Simulation summary

Calculations on the thermal ALD cycle Ni(PF3)4 → purge → Al(C2H5)3 → purge for Ni2Al3 on the Al-terminated (10-11) surface of Ni2Al3 (doses: 10 Pa for 2 s then 100 Pa for 10 s, with 5 s purges) with a mean-field microkinetic model on optB88-vdW//rev-vdW-DF2 (worse than guessing on published processes) (remark: this model missed its lab check; no growth of Ni2Al3; that may be false, as this functional puts deposition too far uphill; not yet steady) yield a net Al growth per cycle (100 °C) of 0.020 atoms/nm² and a net Ni growth per cycle (100 °C) of 0.00 atoms/nm².
With a mean-field microkinetic model on optB88-vdW//rev-vdW-DF2 (worse than guessing on published processes), we obtain for thermal ALD of CuAl2 on Al-terminated θ-CuAl2(001) from Cu(hfac)(vtms), then AlI3, then H2 (doses: 10 Pa for 2 s then 100 Pa for 10 s then 100 Pa for 10 s, with 5 s purges, hfac: hexafluoroacetylacetonate, vtms: vinyltrimethylsilane, SiC5H12) (remark: this model missed its lab check; the model has no sink for the precursor's carbon, so any that stays limits growth; saturation is unsure, as dense layers rebuild the surface; no growth of CuAl2, with solid Al2O3 favoured; that may be false, as this functional puts deposition too far uphill) a net Al growth per cycle (200 °C) of -0.0082 atoms/nm² and a net Cu growth per cycle (200 °C) of 0.00 atoms/nm².